Task: estimate the r2SCAN meta-GGA result for the (21-31) surface of Y3MoO6 in R-3.
Answer: surface energy 1.41 J/m²